Computed values

Q: What does r2SCAN give for a regular O atom near the interface of SiO2 on the polar faces of 4H-SiC (0.9 Å into the amorphous SiO2 from interface 1, the Si face, (0001), of 4H-SiC against SiO2, total charge +1, reaction: H in a bond of the channel → H on the interface's O) (remark: one path at one site in one model; not checked against measurements)?
A: The forward activation energy is 0.63 eV, the energy of the transition state relative to the final state is 1.55 eV and the reaction energy (negative = exothermic) is -0.93 eV.